Calculated properties

At the r2SCAN+SOC level, the (100) surface of SnGe4C in I-4m2 (7.6 Å film, hydrogen-capped) shows a near-Fermi-level density of states (DOS, window half-width ≈ 0.2 eV) of 0.037 states/eV per atom.
According to optB88-vdW, La2SeSTe4 in Amm2 has a near-Fermi-level density of states (DOS, window half-width ≈ 0.2 eV) of 0.164 states/eV per atom.
At the HSEsol level, the (010) face of C4Hf2NbV in C2/m (slab thickness = 7.9 Å) shows a near-Fermi-level density of states (DOS, window half-width ≈ 0.2 eV) of 0.212 states/eV per atom.
At the SOGGA level, Co4Rh in R-3m shows a near-Fermi-level density of states (DOS, window half-width ≈ 0.2 eV) of 1.263 states/eV per atom, a DOS spin polarization near EF of -51.43 % and a maximum atom-resolved spin moment of 1.788 Bohr magnetons.
According to PBEsol, the (001) face of AgBa2O4 in I4/mmm (slab thickness = 12.9 Å) has a near-Fermi-level density of states (DOS, window half-width ≈ 0.2 eV) of 0.303 states/eV per atom.
According to PBEsol, the (10-10) face of Bi2La3Se in P-3m1 (slab thickness = 11.7 Å) has a near-Fermi-level density of states (DOS, window half-width ≈ 0.2 eV) of 0.733 states/eV per atom.
According to HSE12+SOC, the (100) face of Au2CaSi2 in I4/mmm (slab thickness = 6.5 Å) (remark: doubtful) has a near-Fermi-level density of states (DOS, window half-width ≈ 0.2 eV) of 0.198 states/eV per atom.
At the PBEsol level, the (0001) face of Pd2Pt7 in P-31m (slab thickness = 20.3 Å) shows a near-Fermi-level density of states (DOS, window half-width ≈ 0.2 eV) of 1.950 states/eV per atom.
According to PBEsol, the (11-20) face of AuPdSbSn in P3m1 (slab thickness = 4.2 Å) has a near-Fermi-level density of states (DOS, window half-width ≈ 0.2 eV) of 0.504 states/eV per atom.
At the HSE06 level, the (11-20) surface of Ni3Cu in R-3m (3.7 Å film) shows a near-Fermi-level density of states (DOS, window half-width ≈ 0.2 eV) of 0.218 states/eV per atom, a DOS spin polarization near EF of -16.93 % and a maximum atom-resolved spin moment of 1.213 Bohr magnetons.
According to MS1, a (100)-oriented film of La3PtTe2 (ca. 9 Å thick, in the ordered crystal's own setting) has a near-Fermi-level density of states (DOS, window half-width ≈ 0.2 eV) of 0.810 states/eV per atom.
At the SOGGA level, a (001)-oriented film of Ag4Se5Sn (≈8 Å thick, Sn → Zr substitution at the outermost Sn sites) (remark: doubtful) shows a near-Fermi-level density of states (DOS, window half-width ≈ 0.2 eV) of 0.540 states/eV per atom.
At the HISS level, Fe5Ir in Cmmm shows a near-Fermi-level density of states (DOS, window half-width ≈ 0.2 eV) of 0.294 states/eV per atom, a DOS spin polarization near EF of -38.36 % and a maximum atom-resolved spin moment of 3.131 Bohr magnetons.
According to LDA, the (100) face of In3Se2 in Fdd2 (slab thickness = 12.1 Å) has a near-Fermi-level density of states (DOS, window half-width ≈ 0.2 eV) of 0.155 states/eV per atom.
According to LDA, the (100) face of yttrium nickel borocarbide in I4/mmm (slab thickness = 5.3 Å) has a near-Fermi-level density of states (DOS, window half-width ≈ 0.2 eV) of 0.515 states/eV per atom.
At the HSE06 level, Sc2Zn in I4/mmm shows a near-Fermi-level density of states (DOS, window half-width ≈ 0.2 eV) of 0.671 states/eV per atom and an average vF of 2.981 10⁵ m/s.